{"compound": "InGa3PAs3", "space_group": "#6", "method": "GGA-PBEsol", "lattice constant a [Å]": 7.001, "lattice constant b [Å]": 4.033, "lattice constant c [Å]": 7.013, "density [g/cm³]": 5.156, "mean distance to the nearest neighbour [Å]": 2.434, "β of the conventional cell [°]": 109.5}